First-principles data

Formula, System, Functional, Remark, "Electron affinity from the bulk CBM, averaged over both surfaces [eV]"
"substrate-free Hf0.5Zr0.5O2 film with a thickness of 4 cation layers, cut parallel to the (010) plane of the polar Pca21 crystal", "polar axis c, Hf and Zr in alternate planes, in-plane lattice relaxed, with areas as cut, bare", one-shot HSE06 on r²SCAN+rVV10 orbitals and geometries, not checked against measurements; the k-mesh can miss a band edge, 2.83
isolated slab with 6 metal-atom layers built from bulk P21/c ZrO2 in the (100) orientation, 1 O replaced by 2 Cl apiece on each surface per 28 Å² cell, one-shot HSE06 on r²SCAN+rVV10 orbitals and geometries, not checked against measurements; the k-mesh can miss a band edge, 4.32
isolated slab with 8 metal-atom layers built from bulk P21/c HfO2 in the (-111) orientation, after adsorption of 4 H2O per 44 Å² on each of the two surfaces, r²SCAN+rVV10, not checked against measurements; some molecules are loosely bound and turn easily; sensitive to the arrangement of H; the k-mesh can miss a band edge, 0.92